First-principles data

Crystal  Symmetry  System  Theory  Calculated band gap [eV]  measured
Hf2ZrS4Te2  C2/m  sheet, 1 layer  HSE06+D3  0.59  -
Nb5Ni  Cmmm  -  r²SCAN+rVV10  0.00  -
Sc4Ga2O  -  (100) film, about 8 Å thick (on the ordered crystal's own axes)  HSE06  0.00  -
Zr3Sn  Cmcm  (001) surface, 10.3 Å film  PBEsol  0.00  bulk Zr3Sn (A15, Pm-3n): band gap 0 eV (a metal, no gap)
MoTaS2Te2  #6  nanosheet, 1 layer thick  HSE03  0.00  -
BaSnO3  R-3  (11-20) surface, 5.7 Å film  r²SCAN+D3(BJ)  3.03  BaSnO3 (cubic): band gap 2.95 eV (single crystal, indirect, undoped, optical absorption)
CrFePd5Pt  Amm2  -  MS-PBEl  0.00  -
InSb3S2Te4  #1  nanosheet, layer count 2  HSE06+D3(BJ)  0.76  -
KICl2  #15  (001) slab, film thickness 8.7 Å  HSE06  3.67  -
In2Sc6N  #225  -  HISS  0.00  -
AlTa2Zr3C2  #156  (11-20) slab, film thickness 6.3 Å  HSE06  0.00  -
AgPd2Hf  #123  (110) slab, film thickness 4.8 Å  HSE12s  0.00  -
HoH2O2Cl  #11  -  PBEsol+SOC  0.49  -
CoBaSi2  -  (100)-oriented slab, about 10 Å thick, orientation given in the ordered crystal's axes, with calcium in place of the outermost barium  SOGGA  0.00  -
Cu3Mg3Ca  #176  (0001) slab, film thickness 8.4 Å  HSE06  0.00  -
RuTa3  #225  (110) slab, film thickness 6.8 Å  r²SCAN  0.00  -